Crystal & Symmetry & System & Functional & Remark & net spin moment [μ_B/atom] \\
\hline
Ce$_{2}$SeF$_{4}$ (10$\bar{1}$1) & R$\bar{3}$m, rhombohedral & 7.0 Å film & PBEsol & - & 0.3 \\
Ti$_{2}$Cu$_{3}$Si (10$\bar{1}$0) & P6$_{3}$/mmc, hexagonal & 4.2 Å film & HSEsol & - & 0.7 \\
FeCo5Ga4 & P4/mmm & - & PBEsol & - & 0.5 \\
CoAg3Al3 & R3m & - & PBEsol & - & 0.1 \\
Nb7Mn6 & R-3m & (10-11) surface, 4.2 Å film & r2SCAN & - & 1.4 \\
MnNiSn (110) & F$\bar{4}$3m, cubic & 10.2 Å film & optB86b-vdW & - & 1.3 \\
Co$_{5}$Pd (10$\bar{1}$0) & P$\bar{3}$m1, trigonal & 8.8 Å film & PBEsol & - & 1.5 \\
BaVF$_{6}$ (11$\bar{2}$0) & R$\bar{3}$, rhombohedral & 7.4 Å film & WC & - & 0.1 \\
KMnCl$_{3}$ (100) & P4/mbm, tetragonal & 10.3 Å film & BEEF-vdW & not the ground state & 1.0 \\
ScCrAs$_{2}$ (11$\bar{2}$0) & R$\bar{3}$m, rhombohedral & 3.8 Å film & HSE06 & - & 0.8 \\
VMn$_{2}$Al$_{5}$ (100) & I4/mmm, tetragonal & 7.6 Å film & PBEsol & - & 0.7 \\
RhCo4 & I4/mmm & (110) surface, 5.4 Å film & PBEsol & - & 1.6 \\
FeF$_{2}$ & - & slab model of the (001) surface, about 10 Å thick, with Cl for the outermost F & PBEsol & - & 1.3 \\
RuIr$_{2}$Co$_{2}$ & - & slab model of the (0001) surface, about 10 Å thick (on the ordered crystal's own axes), with Ag for the outermost Ir & r2SCAN & - & 0.8 \\
LaMoO4 & I41/amd & - & r2SCAN & - & 0.2 \\
1T-VBr$_{2}$ & - & - & MS0 & not the ground state & 1.0 \\
Ti5Zn4Al & P4/mmm & (110) surface, 7.9 Å film & HISS & - & 0.7 \\
CrPd$_{3}$Au & C2/c, monoclinic & - & HSEsol & not the ground state & 0.8 \\
NdZnAsO & P4/nmm, tetragonal & - & HSE06 & - & 0.8 \\
MoRu$_{4}$Co (11$\bar{2}$0) & P$\bar{6}$m2, hexagonal & 6.7 Å film & r2SCAN+rVV10 & - & 0.6 \\
CuAg$_{2}$Ni$_{3}$O$_{6}$ & C2/m, monoclinic & - & EV93 & - & 0.2 \\
Mn$_{4}$AuC$_{2}$As (11$\bar{2}$0) & P$\bar{6}$m2, hexagonal & 5.9 Å film & PBEsol & - & 1.1 \\
Ir$_{5}$Co (10$\bar{1}$0) & P$\bar{6}$2m, hexagonal & 16.1 Å film & PBEsol & not the ground state & 0.3 \\
Fe$_{4}$Co$_{3}$Pd & I4/mmm, tetragonal & - & PBEsol & - & 2.0 \\